DFT results

When substitutional Al on the Hf site paired with substitutional Ti on the Hf site in o-hafnium oxide in Pca21, no. 29 is calculated with PBE0, the transition level above valence band (0/-1) is 1.41 eV, the transition level above valence band (-1/-2) is 4.41 eV and the transition level above valence band (-2/-3) is 5.71 eV.
We ran r2SCAN with HSE06 band edges on substitutional Fe on the Sn site in cubic SnTe3O8 in Ia-3, no. 206 (remark: further charges may be stable) and found that its transition level above valence band (+1/-1) is 1.34 eV, its transition level below conduction band (+1/-1) is 3.31 eV, its transition level above valence band (-1/-2) is 3.73 eV and its transition level below conduction band (-1/-2) is 0.93 eV.
We ran HSE06 hybrid DFT on substitutional F on the O site in monoclinic NaCaSiO3(OH) in P21, no. 4 (Wyck. 2a, frac. coords. 0.18 0.0 0.8) and found that its transition level above valence band (+1/-1) is 4.35 eV and its transition level below conduction band (+1/-1) is 1.94 eV.
We ran r2SCAN+rVV10 with HSE06 band edges on substitutional N on the S site in monoclinic P2S7 in P21/c, no. 14 (4e site (0.03, 0.65, 0.82)) and found that its transition level above valence band (+1/-1) is 0.93 eV and its transition level below conduction band (+1/-1) is 2.03 eV.
We ran DD-RSH-CAM on interstitial Sr in orthorhombic SrThBr6 in Pmma, no. 51 (remark: further charges may be stable) and found that its transition level above valence band (+2/+1) is 4.27 eV and its transition level below conduction band (+2/+1) is 0.56 eV.
We ran r2SCAN+rVV10 with HSE06 band edges on substitutional Mn on the In site in tetragonal In3AlSb4 in I-42m, no. 121 (Wyckoff 4d, x = 0, y = 0.5, z = 0.25) (remark: further charges may be stable) and found that its transition level above valence band (0/-1) is 0.14 eV and its transition level below conduction band (0/-1) is 0.69 eV.
When antisite Cs on the Tb sublattice in orthorhombic CsTbZnSe3 in Cmcm, no. 63 is calculated with HSE06 hybrid DFT (remark: further charges may be stable; 4f levels left out), the transition level above valence band (0/-2) is 1.01 eV and the transition level below conduction band (0/-2) is 1.97 eV.
When substitutional O on the As site in orthorhombic ZnSiAsP in I212121, no. 24 is calculated with r2SCAN with HSE06 band edges, the transition level above valence band (+1/-1) is 1.10 eV and the transition level below conduction band (+1/-1) is 0.72 eV.
When an interstitial H atom in monoclinic RbTmP4O12 in P21/c, no. 14 is calculated with HSE06 hybrid DFT (remark: 4f levels left out), the transition level above valence band (+1/-1) is 4.47 eV and the transition level below conduction band (+1/-1) is 3.11 eV.
We ran HSE06 hybrid DFT on substitutional Li on the Zn site in petedunnite (CaZnSi2O6) (remark: further charges may be stable) and found that its transition level above valence band (0/-1) is 0.68 eV and its transition level below conduction band (0/-1) is 5.49 eV.
When C on O's site next to interstitial F in monoclinic ZrO2 in P21/c is calculated with HSE06 hybrid DFT (remark: C_O–F_i(-1) can rearrange into a lower defect; the host may rearrange around C_O–F_i(-1); C_O–F_i can rearrange into a lower defect), the transition level above valence band (-1/-3) is 3.76 eV and the transition level below conduction band (-1/-3) is 1.45 eV.
We ran HSE06 hybrid DFT on substitutional N on the Te site in tetragonal Cu2InAlTe4 in I-4, no. 82 and found that its transition level above valence band (0/-1) is 0.05 eV and its transition level below conduction band (0/-1) is 1.50 eV.